Calculated properties

α-cristobalite SiO2(101) surface with 4.9 single silanol groups per nm², gain peak (mostly the antisymmetric deformation of CH3 bonded to N) in the infrared difference spectrum (after less before, reacting groups only, field normal to the surface, 20 cm-1 line width) of the step La-O-H* + Hf(NMe2)4 → La-O-Hf(NMe2)3* + HNMe2 (earlier: LaCp3 binds at O-H and loses Cp as CpH, then H2O replaces the grafted group's Cp with OH, releasing CpH (twice)), computational cell 1.6 nm² in area; r²SCAN+rVV10 (remark: such values missed their lab check in r2SCAN+rVV10; other bonds also changed, which the equation doesn't show; the product may have lower forms); harmonic vibrational frequency: 1469 cm^-1
4H-SiC (space group P63mc), Ti on Si's site next to interstitial O, 4H polytype, charge +1, Cs symmetry, local vibrational mode: the highest of 2, mainly a stretch of C-O; DFT-r2SCAN; harmonic frequency: 1203 cm^-1; harmonic LVM frequency with the defect's ¹⁶O replaced by ¹⁸O: 1174 cm^-1; harmonic LVM frequency ω with ¹³C instead of ¹²C at one C neighbor 1.37 Å from the defect O atom: 1178 cm^-1
hydroxylated (-111)-oriented monoclinic HfO2 surface with 2.3 × 10¹⁴ terminal and 2.3 × 10¹⁴ bridging OH per cm², band of the bend of OH bonded to two Hf (the 2nd highest in wavenumber of 5 such; one mode per cell) at the reacting site after the step O-H* + TiCl4 → O-TiCl3* + HCl, computational cell 1.3 nm² in area; DFT-PBEsol (remark: such values missed their lab check in r2SCAN+rVV10; the product may have lower forms); harmonic vibrational frequency: 1103 cm^-1
amorphous InGaZnO4 with 6.9 OH per nm², band of the wag of CH2 bonded to C and O (mixed with the umbrella of CH3 bonded to C; 3 modes per cell) at the reacting site after the step O-H* + Si(OEt)4 → O-Si(OEt)3* + EtOH, 1.2 nm² cell; DFT-PBEsol (remark: such values missed their lab check in r2SCAN+rVV10; one small patch, and a learned potential made the glass; the product may have lower forms); harmonic vibrational frequency (intensity-weighted average): 1345 cm^-1
B4 ZnO, Na_Zn-S_O complex, charge +1, C1 symmetry, local vibrational mode: the 2nd highest of 3 found about its light atoms, in a phonon gap; HSE06 at r²SCAN's lattice (remark: its lab check passed, but had no case like this); harmonic frequency: 316 cm^-1
wurtzite GaN (space group P6_3mc, No. 186), Ca_Ga-S_N complex, charge 0, C3v symmetry, local vibrational mode: the highest of 2, 2-fold degenerate, in a phonon gap; PBEsol at r²SCAN's lattice (remark: its lab check passed, but had no case like this); harmonic frequency: 402 cm^-1
NH2/H-terminated AlN(10-10) (one NH2 on each surface Al, one H on each surface N), band of the scissor of NH2 bonded to Al (the lower in wavenumber of 2 such; 2 modes per cell) at the reacting site after the step N-H* + N-Hf(NH2)3* → (N)2Hf(NH2)2* + NH3 (earlier: HfCl4 binds at N-H and loses Cl as HCl, then NH3 replaces the grafted group's Cl with NH2, releasing HCl (three times)), computational cell 0.9 nm² in area; DFT-PBEsol (remark: the product may have lower forms); harmonic vibrational frequency (intensity-weighted average): 1429 cm^-1
clean Ru(0001), band of the skeletal bend at C bonded to O, two Ru and W (mixed with the skeletal bend at Ru bonded to C, O and 9 Ru; the 3rd highest in wavenumber of 3 such; one mode per cell) at the reacting site after the step W(CO)6 → W(CO)5* + CO*, computational cell 1.0 nm² in area; r²SCAN+rVV10 (remark: such values missed their lab check in r2SCAN+rVV10; the product may have lower forms); harmonic vibrational frequency: 353 cm^-1
clean β-Si3N4(0001) surface, band of the rock of CH3 bonded to N (mixed with the antisymmetric N-C stretch of CH3 bonded to N; the 3rd highest in wavenumber of 3 such; one mode per cell) at the reacting site after the step SiMe3(NMe2) → SiMe3* + NMe2*, computational cell 1.5 nm² in area; DFT-PBEsol (remark: such values missed their lab check in r2SCAN+rVV10; the product may have lower forms); harmonic vibrational frequency: 1042 cm^-1
hydroxylated (0001) surface of α-Al2O3 at a bridging OH coverage of 15.3 nm⁻², band of the bend of OH bonded to two Al (the higher in wavenumber of 2 such; 2 modes per cell) at the reacting site before the step O-SiMe3* + TiCl4 → O-TiCl3* + SiMe3Cl (earlier: SiMe3(NMe2) binds at O-H and loses NMe2 as HNMe2), computational cell 1.4 nm² in area; r²SCAN+rVV10 (remark: such values missed their lab check in r2SCAN+rVV10); harmonic vibrational frequency (intensity-weighted average): 961 cm^-1
cubic InP (space group F-43m, No. 216), P_In-P_In complex, charge 0, C1 symmetry, local vibrational mode: the highest of 15 found about its light atoms; PBEsol at r²SCAN's lattice (remark: further local modes may be missing); harmonic vibrational frequency (64-site supercell, single k-point): 416 cm^-1
clean Mo(110), band of the antisymmetric deformation of CH3 bonded to three Mo (mixed with the umbrella of CH3 bonded to three Mo; the lower in wavenumber of 2 such; one mode per cell) at the reacting site after the step GaMe3 → GaMe2* + Me*, computational cell 1.1 nm² in area; rev-vdW-DF2 (remark: such values missed their lab check in r2SCAN+rVV10; the product may have lower forms); harmonic vibrational frequency: 1251 cm^-1
otherwise H-covered Si(111), band of the Si-Si stretch of SiH3 bonded to Si (mixed with the motion of the slab's own bonds; 2 modes per cell) at the reacting site after the step Si2H6(g) → SiH3* + SiH3* (at two neighbouring top atoms (bare Si and bare Si)), 1.2 nm² cell; rev-vdW-DF2 (remark: the product may have lower forms); harmonic vibrational frequency (intensity-weighted average): 441 cm^-1
cassiterite (SnO2), Ga_Sn-N_O complex, charge +4, C1 symmetry, local vibrational mode: the 3rd highest of 4 found about its light atoms; DFT-r2SCAN (remark: its lab check passed, but had no case like this; may lie within the host's longitudinal optical band); harmonic frequency: 818 cm^-1; localised-mode wavenumber in the harmonic approximation for ¹⁵N rather than ¹⁴N on the defect's N site: 814 cm^-1
bixbyite In2O3, N_O-Zr_In complex, charge 0, C1 symmetry, local vibrational mode: the only one; RPBE at r²SCAN's lattice (remark: its lab check passed, but had no case like this); harmonic frequency: 707 cm^-1
bare Au(111), band of the symmetric N-C stretch of CH3 bonded to N (one mode per cell) at the reacting site after the step SiMe3(NMe2) → SiMe3* + NMe2*, 1.2 nm² cell; DFT-PBEsol (remark: such values missed their lab check in r2SCAN+rVV10; the real surface's full reconstruction is left out; the product may have lower forms); harmonic vibrational frequency: 917 cm^-1
C-type Y2O3, Al_Y-N_O complex, charge +2, C1 symmetry, local vibrational mode: the highest of 5, mainly a stretch of O-N; PBEsol at r²SCAN's lattice (remark: its lab check passed, but had no case like this); harmonic frequency: 975 cm^-1
diamond-cubic Ge (space group Fd-3m, No. 227), As_Ge-N_Ge complex, at the measured lattice, charge 0, C3v symmetry, local vibrational mode: the only one, 2-fold degenerate; RPBE; harmonic vibrational frequency (64-site supercell, single k-point): 568 cm^-1
zinc-blende GaP (space group F-43m), vacancy of Ga next to interstitial H, charge -2, C3v symmetry, local vibrational mode: the 2nd highest of 3, a bend or wag of H across its bond to P, 2-fold degenerate; RPBE at r²SCAN's lattice; harmonic vibrational frequency (64-site supercell, single k-point): 581 cm^-1
clean Rh(111), band of the C-H stretch of CH3 bonded to N (the higher in wavenumber of 2 such; 2 modes per cell) at the reacting site before the step NMe2* + H* → HNMe2 (earlier: HNMe2 dissociates at a bond to H), computational cell 1.0 nm² in area; r²SCAN+rVV10 (remark: such values missed their lab check in r2SCAN+rVV10); harmonic vibrational frequency (intensity-weighted average): 2997 cm^-1; 0→1 transition wavenumber (Morse oscillator estimate): 2854 cm^-1; harmonic wavenumber ν̃ of the deuterated analogue (D instead of H): 2193 cm^-1
TiN(111) with the next N layer sites fully taken by O and one third of the O capped with H, band of the Si-O stretch of O bonded to Si and three Ti (mixed with the symmetric Ti-O stretch of O bonded to Si and three Ti; one mode per cell) at the reacting site after the step O-H* + SiMe3(NMe2) → O-SiMe3* + HNMe2, computational cell 0.9 nm² in area; r²SCAN+rVV10 (remark: such values missed their lab check in r2SCAN+rVV10; an idealized termination; the product may have lower forms); harmonic vibrational frequency: 744 cm^-1